Calculated properties

* rhombohedral BaZrP2 (R-3m): PET-OMAD-S (machine-learned potential) V/N 24.1 A^3/atom
* orthorhombic Ti2TaMoCo8 (Pmm2), Ti-site Mg (MgTi) (next to 12 Co, 2 Ta and 2 Ti), 1 out of 4: r²SCAN (remark: doubtful) lattice constant a 4.744 Å, b 4.757 Å, c-axis lattice parameter 6.684 Å, average bond length at the dopant site (16 nearest neighbors) 2.820 Å, volumetric strain based on volume per atom 0.290 %
* monoclinic W2SeTe3 (P2/m), nanosheet, 2-layer slab: HSE06 calculated band gap 1.42 eV
* orthorhombic InGaAs2 (Pmc21), (010) surface plane, thickness t = 7.2 Å: r²SCAN VBM depth below vacuum 5.06 eV
* Pb3SnO6 (R-3), In substituting for Pb (site 1 of 2), 8.33% In: rev-vdW-DF2 (remark: doubtful: the moment doesn't fit the electron count, so bands are partly filled on this k-mesh) total magnetization of the cell 0.745 μ_B, maximum site-projected spin moment 0.024 μ_B
* trigonal In3AlAs2Sb2 (P3m1), (11-20) surface plane, thickness t = 6.6 Å: HSE06 calculated minimum direct energy gap 1.316 eV
* tetragonal TaW3GeSi7 (P4mm), W-site Nb (NbW) (next to 10 Si), with 16.7% niobium: r²SCAN lattice constant a 4.593 Å, c-axis lattice parameter 7.974 Å, average bond length at the dopant site (10 nearest neighbors) 2.676 Å, volumetric strain based on volume per atom 1.108 %
* tetragonal La5In3 (I4/mcm), (101) surface plane, thickness t = 13.8 Å: r2SCAN+SOC E_vac − E_F 3.16 eV